Computed values

When Heusler Ni2NbGa (Fm-3m) (r2SCAN structure) is calculated with r2SCAN + spin-orbit coupling (remark: the lattice has imaginary phonons at 295 K in one or more functionals), the average Fermi velocity is 3.96 ×10⁵ m/s. When nonpolar orthorhombic Pbcn HfO2 co-doped with 12.5 cat.% Y and 6.25 cat.% Ge and charge-compensated by vacancies on 3.12% of the oxygen sites (stress-free, one quasi-random Hf26Y4Ge2O62 cell) is calculated with DFT-PBEsol (remark: not checked against measurements), the minimum pseudocubic lattice parameter is 4.970 Å, the intermediate axis length of the pseudocubic unit cell is 5.184 Å and the length of the longest pseudocubic cell edge is 5.679 Å. When one H2O molecule in AlN in the amorphous state (at one cell's lowest site, centred 2.11 Å from the nearest atom of the undisturbed glass, closest contact H to N 1.39 Å) is calculated with r2SCAN on r2SCAN+rVV10 geometries (remark: not checked against measurements; a learned potential made the glass; for the intact gas, which may also react with the glass), the solution energy E_sol (gas-phase reference, negative = bound) is 0.94 eV. We ran r2SCAN+rVV10 on a short-circuited SrRuO3/BaTiO3/SrRuO3 (001) capacitor with a tetragonal P4mm film and RuO2-terminated electrodes (21 cation planes thick, ending in BaO, cubic perovskite SrRuO3 strained to fit the film, abrupt single-domain model) (remark: not checked against measurements) and found that its lower principal epitaxial strain of the electrode on the film (tensile positive) is 1.2 % and its maximum principal strain of the electrode matched to the film (tensile positive) is 1.2 %. We ran HSE06-D3(BJ)//r2SCAN+rVV10 on the reaction [C2H5S]* + MoCl5 → Cl* + [C2H5S]MoCl4 at a full inhibitor layer of ethanethiol (bound by EtSH + OH* → C2H5S* + H2O; 4.5 per nm²) on a-Al2O3 slab with 7.2 surface OH per nm² (1.11 nm² cell) (remark: not checked against measurements; from a constrained structure, not a true saddle; one patch of a glass that a learned potential made; the slab has a lower form) and found that its transition-state energy relative to the separated reactants is -0.96 eV and its transition-state energy relative to the adsorbed state is 0.35 eV. When the gas-phase reaction ZrEt(NMe2)3 → ZrH(NMe2)3 + C2H4 is calculated with CCSD(T)//PBE0-D3(BJ) (remark: not checked against measurements), the ΔH^‡(298 K), single step is 135.8 kJ mol⁻¹. When an adlayer of RhCp on Rh(111) (1.01 nm² cell) is calculated with rev-vdW-DF2, the electron work function at a surface coverage of 4.0 nm⁻² is 3.70 eV and the adsorbate Bader charge, averaged over the adlayer, at 4.0 adsorbates/nm² is 0.06 e. When tungsten at the (10-11)[1-210] symmetric tilt grain boundary in hcp ruthenium (one solute atom per 0.66 nm²) is calculated with DFT-PBEsol (remark: only its sign in r2SCAN was checked against measurements), the Rice-Wang embrittlement energy per solute atom, signed negative for embrittlers and positive for cohesion enhancers, solute not redistributed after cleavage is 0.48 eV. We ran PBEsol ΔSCF on r2SCAN+rVV10 geometries on a surface Ni atom (bonded to 4 Si, and to Mg of the adsorbate; level with the adsorbate-free surface's top heavy atom) beside reacted MgCp2 (split into C5H5Mg (on Ni) and C5H5 (on Ni and Si)) on bare NiSi (010) substrate (Pnma axes, b < a, c) (coverage 0.89 per nm²) (remark: its lab check passed, but had no case like this; the thin slab distorts; the surface is metastable, as it has a lower form; other products may be lower) and found that its nickel 2p3/2 core-electron binding energy shift (ΔCEBE) from the same level in the substrate is -0.63 eV. We ran DFT-r2SCAN on an interstitial F atom in anatase titanium(IV) oxide (remark: this charge state isn't settled) and found that its distance between F and its nearest neighbor Ti in the +3 charge state is 2.07 Å. We ran harmonic transition-state theory on rev-vdW-DF2 on the reaction TaI* → Ta* + I* on Al-terminated Al3Ta(110) (remark: this method missed its lab check on barriers) and found that its log10 kf(200 °C) in s⁻¹ is 3.2, its log10 kf(300 °C) in s⁻¹ is 4.7, its log10 kf(400 °C) in s⁻¹ is 5.8 and its base-10 logarithm of the per-site reverse rate constant in s⁻¹ at 300 °C and unit coverages is 10.5. We ran HSE06 at r2SCAN's lattice on Ca on Hf's site next to interstitial H in monoclinic HfO2 (P21/c) (charge -1, C1 symmetry) and found that its H–O bond length at the defect is 0.986 Å and its H···A distance (A = nearest acceptor faced by the defect H, here O) is 1.758 Å. When gaseous HfCl3(OMe)⁻ (doublet, anion of: trichloro(methoxo)hafnium) is calculated with ωB97X-D3(BJ), the Hf partial atomic charge (Hirshfeld) is 0.39 e, the net charge on each Cl atom from Hirshfeld population analysis is -0.35 e, the q_Hirshfeld(OMe) is -0.31 e, the Hirshfeld spin population on the Hf atom is 0.86, the spin population (Hirshfeld) of each chlorine atom is 0.03 and the Hirshfeld spin population of the methoxide ligand is 0.03. When the gas-phase ion-pair formation e⁻ + InH2(NHMe) → InH(NHMe)⁺ + H⁻ + e⁻ is calculated with B2GP-PLYP-D3(BJ)//ωB97X-D3(BJ) (remark: not checked against measurements), the minimum energy thermochemically required for the reaction at 0 K is 8.96 eV. When a C atom (in C7H10Pt; bonded to H and 2 C; one of 2 alike) of reacted Pt(MeCp)Me3 (split into C7H10Pt (on Co) and 2 × CH3 (on Co)) on bare Co(0001) (coverage 1.19 per nm²) is calculated with PBEsol ΔSCF on r2SCAN+rVV10 geometries (remark: not checked against measurements; other products may be lower), the core-level C 1s binding-energy shift (relative to C bonded to H, 2 C and Pt in gaseous Pt(MeCp)Me3, 1.42, 1.43 and 2.33 Å from its heavy neighbours, after adding the adsorbate-free surface's work function) is -1.26 eV. When the band of the rock of CH3 bonded to Si (the highest in wavenumber of 3 such; 2 modes per cell) at the reacting site after the step O-H* + O-SiMe2(NMe2)* → (O)2SiMe2* + HNMe2 (earlier: SiMe2(NMe2)2 binds at O-H and loses NMe2 as HNMe2) on a-SiO2 with 4.1 surface OH sites per nm² (1.5 nm² cell) is calculated with DFT-PBEsol (remark: not checked against measurements; one small patch, and a learned potential made the glass; the product may have lower forms; rough, from few k-points), the sum of the two in-plane components of the infrared intensity per cell is 240 km/mol. When the exchange reaction MoOCl3(g) + AlI3(g) → MoOCl2I(g) + AlClI2(g) is calculated with ωB97M-V//ωB97X-D3(BJ) (remark: not checked against measurements), the ΔH_rxn at 298 K is -19.8 kJ mol⁻¹, the ΔGr at 1 bar and 100 °C is -22.6 kJ mol⁻¹, the ΔGr at 1 bar and 200 °C is -23.6 kJ mol⁻¹, the ΔGr at 1 bar and 300 °C is -24.7 kJ mol⁻¹ and the ΔGr at 1 bar and 400 °C is -25.7 kJ mol⁻¹. When Fe substituting for Si in sinoite (disilicon dinitride oxide) (charge 0, spin 2, about C1 symmetry, nucleus: Fe with 1 O at 1.77 Å and 3 N at 1.81 to 1.88 Å, part of the defect and with the most spin) is calculated with PBEsol on HSE06 geometries, the atomic spin population (Voronoi partitioning) is 3.075 electrons. We ran PBE0-D3(BJ)//ωB97X-D3(BJ) on the gas-phase dissociative electron attachment e⁻ + Hf(NEt2)2 → Hf(NEt2) + NEt2⁻ (remark: not checked against measurements) and found that its minimum energy thermochemically required for the reaction at 0 K is 3.05 eV. When the reaction N-H* + MoO2Cl2 → N-MoO2Cl* + HCl at a full inhibitor layer of 1,2,4-triazole (bound by triazole + NH2* → C2H2N3* + NH3; 3.4 per nm²) on amorphous Si3N4 with 4.3 NH2 and 4.3 NH per nm² (1.16 nm² cell) is calculated with HSE06-D3(BJ)//r2SCAN+rVV10 (remark: not checked against measurements; its edge-sharing tetrahedra may be unusually reactive; one patch of a glass that a learned potential made; other bonds change too; the slab has a lower form), the ΔEr for forming the adsorbed products from the non-interacting reactants is -0.31 eV and the reaction energy from the separated reactants to the separated products is 0.52 eV. When an O atom (bonded to 2 Ga and 1 Zn; 3.84 Å from the defect) at interstitial H (charge -1; as a hydroxyl; nearest metals Zn at 2.3 Å, Zn at 2.5 Å, Zn at 2.6 Å, In at 2.7 Å and Ga at 3.3 Å) in amorphous InGaZnO4 is calculated with HSE06 on r2SCAN geometries (remark: such values missed their lab check; a learned potential made the glass; it may ionize in a larger cell; metals trap two of the electrons, and in HSE06 such forms are almost never as stable as charge +1), the C_Q(¹⁷O) is 5.83 MHz. We ran r2SCAN+rVV10 on one Mn atom on free-standing monolayer h-BN with a single B vacancy whose 3 rim atoms are replaced by O (at the transition state for passing through) and found that its distortion energy of the sheet is 7.85 eV. When (CH3)2NNH2* dissociation into N(CH3)2* and NH2* on Cu(111) is calculated with harmonic transition-state theory on rev-vdW-DF2 (remark: this method missed its lab check on barriers), the log10 kf(200 °C) in s⁻¹ is 5.5, the log10 kf(300 °C) in s⁻¹ is 6.9, the log10 kf(400 °C) in s⁻¹ is 8.0, the base-10 logarithm of the per-site reverse rate constant in s⁻¹ at 300 °C and unit coverages is 1.8 and the log10 γ at 300 °C, γ = reaction probability per gas-surface collision is -3.2. When interstitial F next to interstitial F in wurtzite GaN (P63mc) (charge -1, spin 1/2, about Cs symmetry, nucleus: Ga with 4 N at 1.96 to 1.97 Å, 2.46 Å from the atom with the most spin) is calculated with r2SCAN on HSE06 geometries, the ⁶⁹Ga quadrupolar coupling constant CQ is 5.60 MHz and the atomic spin population (Voronoi partitioning) is 0.001 electrons.